Calculated properties

Within HSE06 ΔSCF on r²SCAN+rVV10 geometries, a Sb atom (in C8H23OSb2Si2; bonded to 2 Si and Sb) of the adsorbed product of the step O-Sb(OEt)2* + Sb(SiMe3)3 → O-Sb(OEt)(Sb(SiMe3)2)* + SiMe3(OEt) (earlier: Sb(OEt)3 binds at O-H and loses OEt as EtOH) on α-cristobalite SiO2(101) with 4.9 Q³ silanols/nm² (adsorbed at a surface density of 0.61 × 10¹⁴ per cm²) (remark: not checked against measurements; the product may have lower forms; less sure, as electrons probably drifted into a level that the hole pulls down) is found to have a core-level Sb 3d5/2 binding-energy shift (relative to Sb bonded to 3 Si in gaseous Sb(SiMe3)3) of 0.48 eV.
Within r²SCAN ΔSCF on r²SCAN+rVV10 geometries, a Sb atom (in C4H12N2Sb; bonded to 2 N, and to O of the surface) of the adsorbed product of the step O-H* + Sb(NMe2)3 → O-Sb(NMe2)2* + HNMe2 on OH-terminated m-HfO2(-111) (terminal OH: 2.3 nm⁻², bridging OH: 2.3 nm⁻²) (adsorbed at a surface density of 0.76 × 10¹⁴ per cm²) (remark: not checked against measurements; the product may have lower forms; less sure, as electrons probably drifted into a level that the hole pulls down) is found to have a core-level Sb 3d5/2 binding-energy shift (relative to Sb bonded to 3 N in gaseous Sb(NMe2)3) of 0.55 eV and a final-state (screening) part of the Sb 3d5/2 shift (relative to Sb bonded to 3 N in gaseous Sb(NMe2)3) of -1.02 eV.